{"formula": "a C vacancy near the interface of nitrided SiO2 on the polar faces of 4H-SiC", "case": "0.8 Å into the 4H-SiC from interface 2, the C face, (000-1), of 4H-SiC against nitrided SiO2, at a site bonded to 1 O + 3 Si", "xc": "DFT-HSE06", "remark": "one site in one model; the defect moves or rebonds away from this site; this method missed its lab check", "effective electron correlation energy, U_eff, of the defect in charge state +1 [eV]": -0.21}